First-principles data

ErNiC2 (Amm2), (010) surface, 4.5 Å film
functional: PBEsol+DMFT
largest lasting moment of a d shell in the paramagnet: 0.065 μB
largest instantaneous moment of a d shell: 1.032 μB
mass enhancement of the quasiparticles: 1.077

Ta3B2 (#127), Nb atom occupying a Ta lattice site (12-fold site), substituted fraction x = 1/24
functional: HSE06
density of states within about 0.4 eV of the Fermi level: 0.222 states/eV per atom

MnNiS4, P substituting for S (next to 1 Mn and 2 Ni) in a sheet, 1 in 24
functional: PBEsol
substitution energy: 0.8 eV

Ru4Ni3 (#12), (001) surface, 22.8 Å thick layer
functional: PBEsol
density of states within about 0.2 eV of the Fermi level: 1.159 states/eV per atom

Li2YO6I (#148)
functional: HSE06
lattice constant a: 5.129 Å
lattice constant c: 15.13 Å
density: 4.706 g/cm³
mean distance to the nearest neighbour: 1.925 Å
shortest distance between two atoms: 1.865 Å

BiSbSeTe2 (#8), 2D sheet, 2 layers thick
functional: r2SCAN+D3(BJ)
remark: doubtful
ionization energy: 5.7 eV

GeTiTe3 (R-3)
functional: rMS-RPBEl
remark: doubtful
spin polarisation near the Fermi level: 67.15 %

Cu6SnO8 (#225), neutral missing O atom, supercell of 30 atoms
functional: MS-B86bl
density of states within about 0.4 eV of the Fermi level: 0.433 states/eV per atom

YCuSTe (#14), (010) surface, 3.7 Å thick layer
functional: HSE06
electron affinity: 2.3 eV

SnGe5 (#20), Ga atom occupying a Ge lattice site (site 2 of 4), substituted fraction x = 1/20
functional: r2SCAN
lattice constant a: 5.819 Å
lattice constant b: 17.52 Å
lattice constant c: 5.819 Å
mean distance from the doped site to its 4 nearest neighbours: 2.448 Å
change in volume per atom: -0.056 %

TiNbVSn (F-43m), neutral Nb-on-V antisite, 32-atom cell
functional: PBEsol
remark: doubtful: the moment doesn't fit the electron count, so bands are partly filled on this k-mesh
density of states within about 0.4 eV of the Fermi level: 0.788 states/eV per atom
spin polarisation near the Fermi level: -6.27 %
net spin moment of the cell: 1.051 μB
largest spin moment on one atom: 0.690 μB

Y4Al2O (I4/mmm)
functional: SOGGA
remark: doubtful: it includes the strain energy of another functional's geometry
energy of formation: -1.0 eV/atom

aluminium monotelluride (#12)
functional: r2SCAN+D3(BJ)
bulk modulus: 24 GPa

ordered Li2CdSiSe0.5S2.5Te (#1)
functional: r2SCAN
remark: doubtful: it includes the strain energy of another functional's geometry
energy of formation: -1.0 eV/atom

Cd2Zn5S5Te2 (#160), As atom occupying a S lattice site (site 1 of 5), substituted fraction x = 1/15
functional: HSE06
calculated gap between filled and empty levels: 0.000 eV

Mg3Sc4Rh (#123), (110) surface, 4.6 Å thick layer
functional: r2SCAN+D3(BJ)-ATM
work function: 3.3 eV

MgSc2SnN4 (#25), neutral missing Sn atom, supercell of 32 atoms
functional: B3PW91
remark: doubtful: the moment doesn't fit the electron count, so bands are partly filled on this k-mesh
calculated widest gap near the Fermi level: 1.487 eV
calculated gap between filled and empty levels: 0.000 eV
net spin moment of the cell: 2.997 μB
largest spin moment on one atom: 0.938 μB

montroydite (mercury oxide), Bi atom occupying a Hg lattice site, dopant: Bi, 6.25%
functional: r2SCAN+D3(BJ)
remark: doubtful
calculated widest gap near the Fermi level: 0.675 eV
expt.: undoped HgO (montroydite, Pnma): band gap 1.9 eV

ordered Ba1.5Sr0.5Zn4AlSn3 (#42)
functional: LDA
remark: doubtful: it includes the strain energy of another functional's geometry
energy of mixing from Ba2Zn4AlSn3 and Sr2Zn4AlSn3 in the P-4m2 structure: 2.322 meV/atom

Mo10Si5P (C2), neutral Mo-on-Si antisite (next to 10 Mo), 32-atom cell
functional: BEEF-vdW
density of states within about 0.4 eV of the Fermi level: 0.699 states/eV per atom

CaMg11Pd (#12), Cd atom occupying a Mg lattice site (next to 10 Mg), dopant: Cd, 4.55%
functional: optB88-vdW
density of states within about 0.4 eV of the Fermi level: 0.448 states/eV per atom

Hf5In3 (P4/mmm), (110) surface, 6.5 Å film
functional: r2SCAN
density of states within about 0.2 eV of the Fermi level: 1.120 states/eV per atom

Bi3TaO7 (C2221), Mo substituting for Ta, 1 in 4
functional: HSE06
remark: doubtful
calculated widest gap near the Fermi level: 1.714 eV

ScBiSb2Se6 (#8), 2D sheet, 2 layers thick
functional: rVV10
remark: doubtful
electron affinity: 4.6 eV

Sc3Ir2Ga3 (#157), neutral Ir-on-Ga antisite defect, supercell of 24 atoms
functional: HSE12s
density of states within about 0.4 eV of the Fermi level: 0.485 states/eV per atom

ordered Hf0.75Zr0.25S1.25Te0.75 (#6), neutral missing Hf atom (4-fold site), supercell of 24 atoms
functional: r2SCAN+D3(BJ)
mean outward shift of the defect site's first shell of neighbours: 0.070 Å
largest shift of a host atom: 0.951 Å

Rb2VSe5 (#5), (001) surface, 14.8 Å thick layer
functional: GAM
remark: not the ground state
work function: 3.9 eV

Na2In2AsP (P-1)
functional: HSE06
mean distance from As to its 7 nearest neighbours: 2.926 Å

YGaF6 (#225), Hf atom occupying an Y lattice site, substituted fraction x = 1/8
functional: LDA
calculated widest gap near the Fermi level: 6.295 eV
calculated gap between filled and empty levels: 0.000 eV

Y2AuCuSi2 (#187), neutral missing Au atom, supercell of 24 atoms
functional: PBEsol
density of states within about 0.4 eV of the Fermi level: 0.452 states/eV per atom

Be4Hg2Zn2Te5Se3 (Cm)
functional: PBEsol
hole mass (harmonic mean over directions): 0.242 m_e
energy of mixing from Be2HgZnTe4 and Be2HgZnSe4 in the P3m1 structure: 15.78 meV/atom

CaCu2Al (#160), (11-20) surface, 4.2 Å thick layer
functional: HSE06
calculated band gap: 0.0 eV